formula; symmetry; system; functional; remark; result
hydroxylated monoclinic HfO₂(1̄11) surface (2.3 terminal OH/nm², 2.3 bridging OH/nm²); -; "C atom (in C5H7O2; bonded to 3 H and C; one of 2 alike) of reacted acetylacetone (enol) (split into C5H7O2 (on Hf) and H (on O)), coverage 0.76 per nm²"; r2SCAN ΔSCF on r2SCAN+rVV10 geometries; "its lab check passed, but had no case like this; other products may be lower"; C 1s core-level binding energy (CLBE, from the surface's pre-adsorption vacuum level, aligned to one measured peak) 290.36 eV
Mo; Im-3m; in uniaxial strain normal to (110), lateral lattice held; DFT-r2SCAN; past the first instability in r2SCAN; "minimum phonon frequency over q-points commensurate with a small supercell at a tensile strain of 21% (excluding acoustic modes at Γ, imaginary given as negative) -0.36 THz; minimum phonon frequency over q-points commensurate with a small supercell at a tensile strain of 24% (excluding acoustic modes at Γ, imaginary given as negative) -2.02 THz"
a-GaZnO (Ga:Zn = 2:1); -; "O atom (neighbours Ga at 1.82 Å (which has 3 O), Ga at 1.90 Å (4 O), Ga at 1.96 Å (5 O); 2.89 Å from the defect) at an O vacancy (charge +1; the missing O was bonded to 2 Ga and 1 Zn; nearest metals Ga at 1.9 Å, Zn at 2.0 Å, Ga at 2.2 Å, Ga at 3.2 Å and Ga at 3.5 Å)"; LAK on r2SCAN geometries; "a learned potential made the glass; this form is never the stable one in HSE06"; "N_s↑ − N_s↓ in the atom's PAW sphere 0.008 electrons; p-orbital spin population in the atom's PAW sphere 0.077 electrons"
TiCl₄/TiN(111) (Ti-terminated, clean); -; coverage 1.08 per nm², intact; r2SCAN+rVV10; "this method missed its lab check; partly dissociated, with a bond stretched by over 18%; may include a change of the slab's magnetic state; the slab's magnetism is unchecked; the slab's magnetism is probably much exaggerated; at best metastable, as a reacted form is lower in r2SCAN+rVV10"; adsorption energy E_ads (negative = exothermic) -5.65 eV
Al₂Ca; Fd3̄m, no. 227; randomly distributed Al_Ca substitutional defects, 5.9 per 100 lattice sites, or 18% of the Ca sites; r2SCAN on PBEsol geometries; -; "approx. Ca share of PDOS(E_F) 38 %; approx. Al share of PDOS(E_F) 62 %"
diamond cubic Si; Fd-3m; N on Si's site next to Sn on Si's site, charge 0, spin 1/2, about C3v symmetry, nucleus: Si with 3 Si at 2.33 to 2.34 Å and 1 Sn at 2.54 Å, 2.54 Å from the atom with the most spin, mean of 3 alike; DFT-HSE06; the isotropic part lacks core polarization; "smallest-magnitude principal value of the ²⁹Si hyperfine tensor 0.43 MHz; middle principal silicon-29 HFC value by magnitude -0.62 MHz; largest-magnitude principal component of A(²⁹Si) -9.29 MHz"
the gas-phase ion-pair formation e⁻ + Ru(Me-amd)2 → Ru(Me-amd)⁺ + Me-amd⁻ + e⁻; -; Me-amd: N,N'-dimethylacetamidinato; B2GP-PLYP-D3(BJ)//ωB97X-D3(BJ); not checked against measurements; 0 K thermochemical limit for the reaction 8.64 eV
the gas-phase dissociative ionization e⁻ + PbBr → Pb⁺ + Br + 2 e⁻; -; -; ωB97M-V//ωB97X-D3(BJ); not checked against measurements; 0 K thermochemical limit for the reaction 9.68 eV
Si₃N₄ (amorphous, surface F: 4.3 nm⁻², surface NH: 4.3 nm⁻²); -; etch step (*N)3SiF + HF(g) → (*N)2SiF2 + *NH (HF breaking the Si-N back bond), at the Si that starts bonded to F at 1.58, N at 1.73, N at 1.77 and N at 1.80 Å, whose 1.80 Å bond breaks, 1.16 nm² cell; transition-state theory on RPBE//r2SCAN+rVV10; "r2SCAN+rVV10 missed its lab check on barriers; its edge-sharing tetrahedra may be unusually reactive; one patch of a glass that a learned potential made; one site of one small amorphous model; the surface is metastable, as it has a lower form"; "log10 of the reaction rate per free site in s⁻¹ from the gas phase at 1 Torr and 25 °C -14.0; log10 of the reaction rate per free site in s⁻¹ from the gas phase at 1 Torr and 250 °C -7.0; log10 of the reaction rate per free site in s⁻¹ from the gas phase at 1 Torr and 600 °C -3.2; log10(k/s⁻¹) for barrier crossing from the adsorbed state at 25 °C -7.9; log10(k/s⁻¹) for barrier crossing from the adsorbed state at 250 °C 0.5"
Al(CH₃)₃* on Al–Ni-terminated NiAl(110) with 3.7 preadsorbed Cp groups per nm²; -; 1.64 nm² cell; rev-vdW-DF2; a rough estimate, and no saddle; barrier to passage of the molecule through the surface layer, measured from the gas phase 0.31 eV
IrSi(0 1 1); Pnma, no. 62; outer planes as cut: Si2/Ir2/Ir2/Si2 at depths of 0.0/0.8/1.1/1.8 Å, axes: 5.6 × 3.3 × 6.3 Å; r2SCAN+rVV10//rev-vdW-DF2; not checked against measurements; surface energy per unit area 2.01 J m⁻²
the gas-phase dissociative electron attachment e⁻ + HCS → CH + S⁻; -; -; ωB97M-V//ωB97X-D3(BJ); not checked against measurements; 0 K thermochemical limit for the reaction 3.91 eV
HfSiO₄ (amorphous); -; reaction Hf-O + HCl → Hf-Cl + H-O of one molecule with one Hf-O bond, at one 1.99 Å bond picked for a low transition state, with the attacked Hf bonded to 5 O, and the leaving O to 1 Si and 1 Hf at an angle of 109° to the bond; r2SCAN+rVV10; "not checked against measurements; a learned potential made the glass; the search is unsure in glasses with a metal"; initial-state energy (molecule next to the bond) referenced to the free gas and the bare glass -0.53 eV
CHNH2 adsorbed on Al-terminated γ-TiAl(110); -; -; rev-vdW-DF2; this method missed its lab check; formation energy relative to CH₄(g), NH₃(g) and H₂(g) 1.03 eV
H-terminated Si(001)-(2×1) with one Sn atom in the nearest equivalent surface site not bonded to the reaction site; -; reaction H* + H* → H2(g) (recombinative desorption) at the two atoms of one dimer (Si-H and Si-H), 2.36 nm² cell; r2SCAN+rVV10; -; "TS distance between the two H atoms that become bonded 0.96 angstrom; transition-state interatomic distance of the Si–H bond broken in the reaction, smaller of two values 1.69 angstrom; R(Si-H) in the transition-state geometry, longer of the two bonds broken 2.10 angstrom; lower bound on the imaginary mode frequency at the first-order saddle point 846 1/cm"
pristine (001) facet of C54-type TiSi₂; -; Al atom (bonded to 2 C and Cl, and to Si and Ti of the surface) of intact adsorbed AlMe2Cl, coverage 0.64 per nm²; r2SCAN ΔSCF on r2SCAN+rVV10 geometries; "not checked against measurements; the thin slab distorts; the surface is metastable, as it has a lower form; at best metastable, as a reacted form is lower"; "shift in Al 2p3/2 binding energy from that of Al bonded to 2 C and Cl in gas-phase dimethylaluminum chloride (DMAC), after adding the surface's pre-adsorption work function -3.30 eV; initial-state part of the Al 2p3/2 shift (relative to Al bonded to 2 C and Cl in gaseous AlMe2Cl, after adding the adsorbate-free surface's work function) -0.38 eV; final-state (screening) part of the Al 2p3/2 shift (relative to Al bonded to 2 C and Cl in gaseous AlMe2Cl, after adding the adsorbate-free surface's work function) -2.92 eV"
Si3N4 on the polar faces of Al0.25Ga0.75N; -; "N atom (bonded to 1 Si at 1.84 Å, 1 Al at 1.91 Å and 2 Ga at 1.98 to 2.06 Å; 5.1 Å from the defect's centre; 0.7 Å into the Al0.25Ga0.75N from the interface at the N face (000-1) of Al0.25Ga0.75N) at an N vacancy (charge +3; 1.8 Å into the amorphous Si3N4 from the interface at the N face (000-1) of Al0.25Ga0.75N) in a stack"; HSE06 ΔSCF; "atoms' shifts narrowly missed their lab check; one small model of the interface"; N 1s CLS vs. the mean BE in the defect-free Al₀.₂₅Ga₀.₇₅N interior 1.58 eV
amorphous InGaZnO4 of low density (5.53 g/cm³); -; "Ga atom (bonded to 4 O; 3.44 Å from the defect) at an O vacancy (charge 0; the missing O was bonded to 3 In and 1 Ga; nearest metals In at 1.5 Å, Ga at 1.8 Å, In at 2.6 Å, In at 2.7 Å and Ga at 3.2 Å)"; DFT-r2SCAN; "such values missed their lab check; a learned potential made the glass; includes a lasting rearrangement of the glass"; "⁷¹Ga quadrupole coupling constant (C_Q) -15.2 MHz; EFG asymmetry parameter η 0.72"
gaseous LuOF⁻; -; doublet, anion of: fluorooxolutetium; ωB97X-D3(BJ); -; "ω_1 (harmonic, 3 modes in ascending order) 171 1/cm; ω_2 (harmonic, 3 modes in ascending order) 470 1/cm; ω_3 (harmonic, 3 modes in ascending order) 770 1/cm"
loss of F⁻ from gaseous MoHF₅⁻ to give MoHF₄; -; -; ωB97M-V//ωB97X-D3(BJ); not checked against measurements; dissociation energy D_0 3.77 eV
α-cristobalite SiO₂(101) surface with 4.9 single silanols/nm²; -; etch step (*O)3SiF + CHF3(g) → (*O)2SiF2 + *OCHF2 (CHF3 breaking the Si-O back bond), 1.63 nm² cell; RPBE//r2SCAN+rVV10; r2SCAN+rVV10 missed its lab check on barriers; "activation energy from the adsorbed state 3.08 eV; barrier height relative to the separated reactants 3.16 eV; backward barrier 1.86 eV; ΔE‡_overall (maximum of E_j − E_i with state j after state i) 3.16 eV"
Al; Fm-3m; P on Al's site; RPBE; the same calculation in PBEsol missed its lab check; "trace of the relaxation volume tensor -2.3 Å³; slope of the defect formation energy versus biaxial strain in the (111) plane (tensile positive) 12 meV/%; strain coefficient of the formation energy for uniaxial stress along [100], tension positive 3 meV/%"
the aqueous cleavage of the Si-Ge bond of Si(OSiH3)3-GeH3 (a cluster model of SiGe under its native oxide) by F⁻; -; 3 further explicit waters, etchant at 1 mol/L, associative path; LC-ωPBE-D3(BJ)/SMD//B3LYP-D4; this method missed its lab check; "reactant-complex free energy at 25 °C, referenced to the free reactants 44.9 kJ mol⁻¹; G_rel of the 1st intermediate (adduct, T = 25 °C, referenced to separated reactants) 34.8 kJ mol⁻¹; ΔG of TS2 vs. separated reactants (Si–Ge cleavage, 25 °C) 67.0 kJ mol⁻¹; Gibbs free energy change at 25 °C from the separated reactants to the second intermediate, with the bond broken and a new group bonded to the central atom 45.7 kJ mol⁻¹; Gibbs free energy of TS3 (Si-O bond formation) relative to the separated reactants at 25 °C 69.8 kJ mol⁻¹; Gibbs free energy of intermediate 3 (bond cleaved, new group on the central atom) relative to the separated reactants at 25 °C 64.3 kJ mol⁻¹"
(2×2)-O/Ru(0001) (0.25 ML, hcp hollow); -; Cl atom (bonded to Si, and to Ru of the surface) of intact adsorbed SiMe3Cl, coverage 0.99 per nm²; PBEsol ΔSCF on r2SCAN+rVV10 geometries; "not checked against measurements; at best metastable, as a reacted form is lower"; core-level Cl 2p3/2 binding-energy shift (relative to Cl bonded to Si in gaseous SiMe3Cl, after adding the adsorbate-free surface's work function) -0.49 eV
the gas-phase dissociative electron attachment e⁻ + RhCp(NCMe) → RhCp⁻ + MeCN; -; NCMe: acetonitrile; r2SCAN-D4//ωB97X-D3(BJ); not checked against measurements; 0 K thermochemical limit for the reaction 0.60 eV
gas-phase dissociative electron attachment e⁻ + GaMe(tBu) → Ga(tBu) + CH3⁻; -; -; B2GP-PLYP-D3(BJ)//ωB97X-D3(BJ); not checked against measurements; 0 K thermochemical limit for the reaction 1.48 eV
c-In₂O₃; -; O interstitial, charge +1, spin 1/2, about C1 symmetry, nucleus: In with 6 O at 2.16 to 2.23 Å, 4.69 Å from the atom with the most spin; DFT-HSE06; -; "quadrupolar coupling constant C_Q of ¹¹⁵In 149 MHz; EFG asymmetry parameter η 0.30; Voronoi atomic spin population ρ 0.000 electrons"
alpha-AlF₃ (011̄2), 5-fold coordinated site; -; ligand transfer F* + AlCl(CH3)2 → CH3* + AlFCl(CH3), which hands CH3 to a top Al atom (originally bonded to 5 F), 1.92 nm² cell; ωB97M-V//r2SCAN+rVV10; not checked against measurements; "adsorption energy before reaction (negative if bound) -2.14 eV; reaction energy ΔE = E(separated products) − E(separated reactants) 0.84 eV; reaction energy with products still adsorbed, relative to the separated reactants -1.95 eV; energy to desorb the gaseous product 2.80 eV"
amorphous phase of In-Ga-Zn-O with 4:2:3 cation stoichiometry; -; O atom (bonded to 2 In and 1 Ga at 1.83 to 2.18 Å), defect-free, quenched sample 2; HSE06 on r2SCAN geometries; "such values missed their lab check; a learned potential made the glass; the sign means little, as η is near 1"; C_Q(¹⁷O) 5.47 MHz
vacancy-compensated Gd-doped Hf₀.₂₅Zr₀.₇₅O₂ (monoclinic, P21/c) with 12.5% Gd on cation sites and 3.12% vacancies on O sites; -; stress-free, one quasi-random Zr21Hf7Gd4O62 cell; DFT (LDA); not checked against measurements; "shortest lattice parameter of the pseudocubic cell 5.130 angstrom; b_pc (a_pc ≤ b_pc ≤ c_pc) 5.190 angstrom; largest pseudocubic lattice parameter 5.270 angstrom"
O vacancy in the vicinity of the a-SiO₂/a-Al₂O₃ interface; -; 5.2 Å into the amorphous Al2O3 from interface 1, at a site bonded to 4 Al; DFT-HSE06; one site in one model; "total spin magnetization in charge state +1 1 μ_B; d_min(Al–Al) across the vacancy, q = +1 2.92 angstrom; maximum Hirshfeld spin moment on a single atom (Al), charge state +1 0.28 μ_B"
amorphous Al₂O₃ sandwiched between Mo(110) electrodes with 6.2 additional O atoms/nm²; -; "Mo atom (bonded to 2 O at 2.06 to 2.23 Å and 7 Mo at 2.60 to 3.25 Å; 2.9 Å from the defect's centre; in the electrode's outer plane) at a Mo vacancy (0.3 Å outside the electrode's outer plane) in a stack"; r2SCAN ΔSCF; "atoms' shifts narrowly missed their lab check; one small model of the interface; the stack has a lower, rebuilt form"; Mo 3d core-level shift relative to the same atom in the defect-free structure -0.13 eV